DFT results

- amorphous HfO2 with 6.7 OH/nm², reaction InCp → In* + C5H5* (InCp = (cyclopentadienyl)indium), 1.19 nm² cell, gas at 10 Pa: transition-state theory on HSE06-D3(BJ)//r²SCAN+rVV10 (remark: r2SCAN+rVV10 missed its lab check on sticking probabilities; one patch of a glass that a learned potential made; with estimated vibrations) log10 of the rate constant from the adsorbed state in s⁻¹ at 250 °C 6.8
- amorphous SiO2 with 4.1 OH/nm², reaction O-[C3H9Si]* + Co(iPr-amd)2 → O-Co(iPr-amd)* + [C3H9Si]iPr-amd (Co(iPr-amd)2 = bis(N,N'-diisopropylacetamidinato)cobalt) at a full inhibitor layer of (dimethylamino)trimethylsilane (bound by SiMe3(NMe2) + H* → SiC3H9* + C2H7N; 2.8 per nm²), less one molecule per cell,, 1.45 nm² cell, gas at 10 Pa: transition-state theory on rev-vdW-DF2//r²SCAN+rVV10 (remark: not checked against measurements; a higher saddle may lie on the way; an unconfirmed saddle; one patch of a glass that a learned potential made; the slab has a lower form; with estimated vibrations) log10 of the rate constant from the adsorbed state in s⁻¹ at 250 °C -23.5